Simulation summary

compound	symmetry	case	theory	remark	electron affinity (EA) [eV]	measured
Cd3(BO3)2	Pnnm	(001) surface, ending in Cd over 2 O, from the bulk band edges	HSE06 hybrid DFT	-	2.7	-
AgInCr4Se8	F-43m	(100) surface, ending in half a plane of Ag over 2 Se, from the bulk band edges	HSE06 hybrid DFT	-	5.0	-
Sr3Al2Bi4	C2/c, monoclinic	(100) surface plane, terminated by a half layer of Sr, with Bi beneath, from the bulk band edges	r²SCAN+rVV10	-	1.6	-
LiGaBr4	P21/c	(001) surface, ending in Br over Br and Li, from the bulk band edges	r²SCAN+rVV10	-	3.4	-
LaY3O6	C2, monoclinic	(001) surface plane, LaO2-terminated, with YO beneath, from the bulk band edges	r2SCAN meta-GGA	-	0.8	-
Ca2YSbO6	R-3	(01-12) surface, ending in CaO over CaO, from the bulk band edges	HSE06 hybrid DFT	-	0.0	-
MnHfSb2O8	Cmmm, orthorhombic	(130) surface plane, terminated by a half layer of Sb, with 2 O beneath, from the bulk band edges	r²SCAN+U	-	4.6	-
Th3N4	R-3m, rhombohedral	(10-11) surface plane, N-terminated, with Th beneath, from the bulk band edges	r2SCAN meta-GGA	-	0.9	-
SrNi2F6	P-31m, trigonal	(10-10) surface plane, SrF2-terminated, with Ni beneath, from the bulk band edges	HSE06 hybrid DFT	-	0.5	-
ordered Ba0.8Sr0.2SnO3	P4/mmm, tetragonal	(102) surface plane, SrO-terminated, with SnO2 beneath, from the bulk band edges	HSE06 hybrid DFT	-	3.3	-
BaCaSi	Pnma, orthorhombic	(101) surface plane, Ba-terminated, with Si, Ba and Ca beneath, from the bulk band edges	r2SCAN meta-GGA	-	2.0	-
AgSiTeO6	C2/c, monoclinic	(001) surface plane, terminated by a half layer of Ag, with 3 O beneath, from the bulk band edges	r2SCAN meta-GGA	-	6.1	-
Fe4O5	Cmcm, orthorhombic	(001) surface plane, Fe-terminated, with O and FeO beneath, from the bulk band edges	HSE06 hybrid DFT	-	4.3	-
BaCa2MgSi2O8	P-3, trigonal	(10-10) surface plane, terminated by a half layer of BaMg, with O beneath, from the bulk band edges	r2SCAN meta-GGA	-	-1.1	-
TiO(SO4)	C2/c, monoclinic	(010) surface plane, terminated by 2 O, with 2 O and Ti beneath, from the bulk band edges	HSE06 hybrid DFT	-	5.0	-
TiVO4	Cm, monoclinic	(010) surface plane, TiVO4-terminated, with TiVO4 beneath, from the bulk band edges	r²SCAN+U	-	4.8	-
Cs2ReO3Cl3	Pnma, orthorhombic	(101) surface plane, terminated by 2 Cl, with CsCl beneath, from the bulk band edges	r²SCAN+rVV10	-	4.2	-
Ti(CO3)2	P21/c, monoclinic	(010) surface plane, O-terminated, with Ti beneath, from the bulk band edges	HSE06 hybrid DFT	-	7.0	-
PbZrO3	Amm2	(010) surface, ending in O over PbZrO, from the bulk band edges	r2SCAN meta-GGA	-	1.2	-
grossite CaAl4O7	-	(100) surface plane, O-terminated, with Al beneath, from the bulk band edges	HSE06 hybrid DFT	-	1.8	-
Ba8Bi4OF2	I4/mmm, tetragonal	(001) surface plane, Ba-terminated, with Bi beneath, from the bulk band edges	r²SCAN+rVV10	-	2.3	-
Ag2S	Cmcm, orthorhombic	(102) surface plane, Ag2S-terminated, with Ag2S beneath, from the bulk band edges	r2SCAN meta-GGA	-	4.2	Ag2S (P21/c): electron affinity = 3.66 eV
BaTm2CoO5	Pnma, orthorhombic	(001) surface plane, Co-terminated, with 2 O beneath, from the bulk band edges	r²SCAN+U	4f levels left out	1.5	-
HfTi2Pt4Sb4	I-42m	(110) surface, ending in Pt over Ti2Sb2, from the bulk band edges	r2SCAN meta-GGA	-	3.8	-
ordered AgInTe0.5S1.5	C2, monoclinic	(001) surface plane, Ag-terminated, with Te beneath, from the bulk band edges	HSE06 hybrid DFT	-	4.5	-
Rb2Mo3O9(SeO3)	P63	(10-10) surface, ending in half a plane of O over half a plane of O and O, from the bulk band edges	HSE06 hybrid DFT	-	4.3	-
SnP2O3Cl8	P-1, triclinic	(001) surface plane, terminated by a half layer of Cl, with a half layer of Cl and P beneath, from the bulk band edges	HSE06 hybrid DFT	-	3.2	-
C12H8Ca2O6	P21/c, monoclinic	(001) surface plane, terminated by H2O (out of C2H2O), with CaC2H, C, 2 C (out of C2H2O) and CO2 beneath, from the bulk band edges	r²SCAN+rVV10	-	3.0	-
BaAuScTe3	P21/m, monoclinic	(100) surface plane, Au-terminated, with Te beneath, from the bulk band edges	HSE06 hybrid DFT	-	3.7	-
Mg2CdSeS2	Cmc21, orthorhombic	(110) surface plane, MgS-terminated, with CdSe beneath, from the bulk band edges	HSE06 hybrid DFT	-	3.6	-
ZrGeO4	I41/a	(101) surface, ending in O over Ge, O and O, from the bulk band edges	r2SCAN meta-GGA	-	3.6	-
Y2(CN2)3	R-3c, rhombohedral	(11-20) surface plane, terminated by CN2 (out of CN4), with 2 N (out of CN4) and 2 C beneath, from the bulk band edges	r2SCAN meta-GGA	-	2.9	-